Calculated properties

In2NAs (P1), neutral arsenic self-interstitial, supercell of 24 atoms by r2SCAN → maximum host-atom displacement Δr_max 0.942 Å